Calculated properties

## silicon, complex formed by a substitutional carbon atom and a substitutional tin atom, charge 0, atom: Si with 1 C at 1.98 Å and 3 Si at 2.38 to 2.41 Å, 2.0 Å from the defect
r²SCAN ΔSCF results
remark: such values missed their lab check; one k-point can split like atoms by about 0.3 eV; the frozen core may make Si's shifts 10 to 20% too large
Si 2p BE shift vs. pristine crystal: 0.61 eV
initial-state contribution to the Si 2p core-level shift relative to the perfect crystal: 0.58 eV
final-state relaxation contribution to the Si 2p BE shift from the perfect-lattice value: 0.03 eV